Computed values

α-cristobalite SiO2(101) with 4.9 single silanols per nm², reaction O-AlMe(OiPr)* + NH3 → O-AlMe(NH2)* + iPrOH (co-reactant's ligand exchange; following O-H* + AlMe2(OiPr) → O-AlMe(OiPr)* + CH4; the grafted Al is bonded to one O and one OH of the surface), 1.63 nm² cell by rev-vdW-DF2//r2SCAN+rVV10 (remark: not checked against measurements; includes a rearrangement of the surface) => pre-reaction adsorption energy (negative = energetically favorable) -0.79 eV